| crystal | symmetry | functional | energy width ΔE of the transparent range above the lowest plasmon resonance [eV] | hyperbolic bandwidth [eV] | chroma C* | L* | color coordinate a* | CIELAB yellow-blue coordinate b* |
|---|---|---|---|---|---|---|---|---|
| Cu5 Ga2 Ni1 S8 | P-42m, tetragonal | r2SCAN | 0.00 | 0.00 | 9 | 41 | 4 | -8 |
| S5 Sn4 | I4/m, tetragonal | r2SCAN+rVV10 | 0.00 | 0.00 | 9 | 69 | -5 | -8 |